{"compound": "ErAlO3 perovskite", "method": "DFT-r2SCAN", "volume [Å³/atom]": 10.0}